First-principles data

compound, space group, case, method, remark, bulk modulus [GPa], observed
Mg4Ta2O9, P-3, -, MACE-MPA-0 (machine-learned potential), doubtful, 113, -
VAu, P21/m, -, GGA-PBEsol, -, 185, -
TiRhCoCd, F-43m, -, GGA-PBEsol, -, 189, -
Rh₅CoAl₆, Cmmm, -, r²SCAN, -, 211, -
PbHg2SeTe2, P3m1, -, SevenNet-0 (machine-learned potential), -, 30, -
Ag₅SbSe₄, C2/m, -, PET-MAD-S 1.6 (machine-learned potential), -, 57, -
MgSnCl₆, R-3, -, r²SCAN, -, 30, -
Rh₂CoPtAl₄, R-3m, -, MACE-MPA-0 (machine-learned potential), -, 195, -
Co₄ZnGa₃, P4/mmm, -, r²SCAN, -, 198, -
YBrClI, P-1, -, GGA-PBEsol, -, 13, -
BaPb₃S₄, Cmmm, -, PET-OMat-S (machine-learned potential), -, 51, -
Sr₂HfPbO₆, R3, -, SevenNet-0 (machine-learned potential), -, 119, -
VTa₂Si₂, P4/mbm, -, MACE-MPA-0 (machine-learned potential), -, 222, -
KVHFCl₂, Pmmm, -, SevenNet-0 (machine-learned potential), -, 34, -
Ga3BP4, I-42m, I-42m order, PET-OMAD-S (machine-learned potential), -, 95, -
LiAgIn2Se4, Aem2, -, SevenNet-0 (machine-learned potential), -, 32, -
CsSrSb, P6₃/mmc, -, DFT-LDA, -, 29, -
Ag₇Cu, P4/mmm, -, EAM (force field), -, 111, -
WMn2Zn, P4/mmm, -, HSE, doubtful, 107, -
ScTaS₄, P2/m, -, rVV10, -, 40, -
Au₂SiSTe₂, I4mm, -, PET-OMat-S (machine-learned potential), -, 57, -
Ga2In2Se3Te3, P2/m, -, r²SCAN+D3(BJ), -, 32, -
Cd₅MgS₅Te, P3m1, -, GGA-PBEsol, -, 56, -
L12 ZrIr₃, -, at 2 GPa, PET-OMAD-S (machine-learned potential), -, 273, -
LaGeNbO₆, P-31c, -, SevenNet-l3i5 (machine-learned potential), -, 135, -
Ba₂RuMgN, P4/mmm, -, HSE, -, 53, -
SrCF, C2/m, -, DFT-LDA, -, 70, -
FeIr₈, I4/mmm, -, PET-OMat-S (machine-learned potential), -, 258, -
Sc4BSb2, I4/mmm, -, SevenNet-0 (machine-learned potential), -, 74, -
fluorite-type MgF₂, Fm-3m, -, r²SCAN, -, 123, MgF2 (P42/mnm): bulk modulus 102 GPa (298 K)
AuCu₂Sn₄, C2/m, -, GGA-PBEsol, -, 83, -
double perovskite Ba₂MnWO₆, Fm-3m, -, GGA-PBEsol, not the ground state, 122, -